At the r²SCAN+U level, rhombohedral ZrNiF₆ (space group R-3) shows an energy of formation of -3.4 eV/atom.

According to r2SCAN, orthorhombic In₅PtIrLa (space group Imm2) has an interband ε2 (0.5 eV) of 35, an interband ε2 (0.75 eV) of 41, an interband ε2 (1 eV) of 38, an interband ε2 (1.25 eV) of 34, an interband ε2 (1.5 eV) of 27 and an interband ε2 (2 eV) of 20.

According to r²SCAN+rVV10, triclinic Al₂MgTe₂Se₂ (space group P1) has an elastic constant (C45) of -0.4 GPa, an elastic constant (C46) of 1.3 GPa and an elastic constant (C56) of -0.4 GPa.

At the r2SCAN level, monoclinic GaZn₂Au (space group P2₁/m) shows a states at the Fermi level of 0.25 per eV per atom.

At the r2SCAN level, tetragonal Pd₉MnCr₂ (space group P4/mmm) shows an electrons per atom (filled shells, Cr 3d) of 4.8, a band centre from the Fermi level (filled shells, Cr 3d) of -1.83 eV, an electrons per atom (filled shells, Mn 3d) of 5.4, a band centre from the Fermi level (filled shells, Mn 3d) of -3.22 eV, an electrons per atom (filled shells, Pd 4d) of 9.3 and a band centre from the Fermi level (filled shells, Pd 4d) of -2.77 eV.

At the r2SCAN level, monoclinic Cr₄Ta₂Ge₃C₃ (space group C2/c) shows a nearest neighbours (Cr–C) of 2.04 Å, a nearest neighbours (Ta–C) of 2.14 Å and a nearest neighbours (Cr–Ge) of 2.58 Å.

At the r2SCAN level, trigonal Be₂LaNaH₈ (space group P-3) shows a hole mass (in the ab plane) of 1.2 m_e and a hole mass (along c) of 7.9 m_e.

According to HSE06, Cu3SbTe4 (space group Pmn21) has a theoretical band gap of 0.0 eV.

At the r2SCAN level, tetragonal Pt₅GeP (space group P4/mmm) (remark: elastically unstable) shows a density of 16.7 g/cm³.

At the r²SCAN+rVV10 level, monoclinic CeLaK₂Te₄ (space group P2/m) shows an electron density of states mass of 15 m_e, an effective density of conduction states at 300 K of 1.5e+21 per cm³, a distance to the next conduction band of its spin of 0.00 eV, a hole density of states mass of 25 m_e, an effective density of valence states at 300 K of 3.1e+21 per cm³ and a distance to the next valence band of its spin of 0.80 eV.

At the r²SCAN+rVV10 level, tetragonal InAg₃Sr₂Sb₄ (space group P-4m2) shows a unscreened plasma energy of free electrons of 4.62 eV, a least unscreened plasma energy over polarisations of 0.49 eV, a lowest plasmon of 11.78 eV, a sunlight absorbed by an opaque piece of 48 %, a daylight through a 10 nm film of 27 % and a width of hyperbolic range of 0.97 eV.

At the r²SCAN+rVV10 shifted to the HSE06 gap level, monoclinic C₁₂H₉FOS₂ (space group P2₁) shows a refractive index at long wavelengths of 1.89, an electronic permittivity of 3.56, a refractive index at 589 nm of 1.98, a birefringence at long wavelengths of 0.269, a birefringence at 589 nm of 0.349 and a Abbe number of 11.

At the r2SCAN level, rhombohedral AlMg₂SbO₆ (space group R3) shows an electron mass (in the ab plane) of 0.45 m_e and an electron mass (along c) of 0.41 m_e.

According to r²SCAN+U, monoclinic URbCl₄ (space group C2/c) has an electron density of states mass of 3.0 m_e, an effective density of conduction states at 300 K of 1.3e+20 per cm³, a distance to the next conduction band of its spin of 1.28 eV, a distance to the conduction bottom of the other spin of 1.07 eV, a hole mass of 0.53 m_e and a hole density of states mass of 2.1 m_e.

According to r2SCAN, tetragonal InIr₅Sc₂B₂ (space group P4/mbm) has a states at Fermi level with spin-orbit coupling of 0.15 per eV per atom.

According to r2SCAN, orthorhombic Tb₂SrO₄ (space group Pnma) has an electron density of states mass of 0.83 m_e, an effective density of conduction states at 300 K of 1.9e+19 per cm³, a distance to the next conduction band of 0.36 eV, a hole mass of 3.2 m_e, a hole density of states mass of 3.1 m_e and an effective density of valence states at 300 K of 1.3e+20 per cm³.

At the r²SCAN shifted to the HSE06 gap level, C-type gallium metaphosphate (space group Cc) shows an onset of direct absorption at 1 per μm of 7.90 eV, a theoretical onset above band gap of 0.60 eV, an onset of direct absorption at 10 per μm of 8.73 eV, a direct absorption at 589 nm of 0.00 per μm and an efficiency of an ideal solar cell 0.5 μm thick by direct absorption of 0.0 %.

According to r²SCAN+rVV10, monoclinic AuIrBa₄ (space group C2/c) has a mean Bader basin volume (Ba) of 43.4 Å³, a mean Bader basin volume (Ir) of 43.5 Å³ and a mean Bader basin volume (Au) of 46.0 Å³.

At the r²SCAN shifted to the HSE06 gap level, monoclinic InNaAs₂O₇ (space group C2/c) shows a refractive index at long wavelengths of 1.72, an electronic permittivity of 2.97, a refractive index at 589 nm of 1.75, a birefringence at long wavelengths of 0.023, a birefringence at 589 nm of 0.023 and a Abbe number of 45.

At the r2SCAN level, tetragonal Rh₄ZrSr₂Sb₃ (space group P-4m2) shows a states at the Fermi level per eV per atom of its element (Sr 4d) of 0.35, a states at the Fermi level per eV per atom of its element (Zr 4d) of 1.01, a states at the Fermi level per eV per atom of its element (Rh 4d) of 0.44, a states at the Fermi level per eV per atom of its element (Sb 5s) of 0.032 and a states at the Fermi level per eV per atom of its element (Sb 5p) of 0.35.

At the HSE06 level, tetragonal BiCa₃P (space group P4/mbm) shows a theoretical least direct gap of 0.88 eV, a theoretical band gap with spin-orbit coupling of 0.52 eV and a theoretical least direct gap with spin-orbit coupling of 0.52 eV.

According to r2SCAN, monoclinic In₂Ca₃Ge₄ (space group C2/m) (remark: metallic, and in good metals electrons carry most of the heat) has a bulk over shear modulus of 2.07, a longitudinal sound speed of 4.14 km/s, a transverse sound speed of 2.24 km/s, a mean sound speed of 2.50 km/s, a Debye temperature of 257 K and a minimum lattice thermal conductivity of 0.57 W/(m K).

At the r²SCAN+rVV10 level, tetragonal PdY₅Te₄ (space group I4/m) shows a states at the Fermi level per eV per atom of its element (Y 4d) of 0.92, a states at the Fermi level per eV per atom of its element (Pd 4d) of 0.11, a states at the Fermi level per eV per atom of its element (Te 5s) of 0.007 and a states at the Fermi level per eV per atom of its element (Te 5p) of 0.087.

At the r2SCAN level, tetragonal Ga₃Ir₄Fe (space group P4/mmm) shows an electrons per atom (filled shells, Fe 3d) of 6.4, a band centre from the Fermi level (filled shells, Fe 3d) of -4.46 eV, an electrons per atom (filled shells, Ir 5d) of 8.1, a band centre from the Fermi level (filled shells, Ir 5d) of -3.83 eV, an electrons per atom (filled shells, Ga 4s) of 1.0 and a band centre from the Fermi level (filled shells, Ga 4s) of -8.93 eV.